DFT results

Task: estimate the LDA result for 3R-tungsten disulphide (-3.6% biaxial strain parallel to (0001)).
Answer: computed energy band gap 0.93 eV
Experiment gives unstrained WS2 (3R, R3m) an optical gap of 2.07 eV.

Q: What does HSEsol give for Ti$_2$CaPbO$_6$ [#123]?
A: The computed energy band gap is 3.25 eV.

Task: estimate the HSE06 result for ordered Zr$_{0.5}$Hf$_{0.5}$O$_2$ [#30].
Answer: computed energy band gap 6.19 eV

Task: estimate the r2SCAN result for VTiMoNbO$_8$ [#8].
Answer: computed energy band gap 0.00 eV

Task: estimate the PBEsol result for Al$_4$CuRh [#123].
Answer: computed energy band gap 0.00 eV

Task: estimate the r²SCAN+SOC result for BiYSbO$_4$Br [#139] (-0.75% biaxial strain parallel to (001)).
Answer: computed energy band gap 1.27 eV

Q: What does HSE06@PBE give for tetragonal SiS2 [I-42d] (-0.8% biaxial strain in the (001) plane)?
A: The computed energy band gap is 4.26 eV.

Task: estimate the LDA result for delta-titanium mononitride (+1.5% [110] uniaxial strain).
Answer: computed energy band gap 0.00 eV
Measurements on unstrained TiN (rock-salt (B1), Fm-3m) find a band gap of 0 eV (a metal, no gap).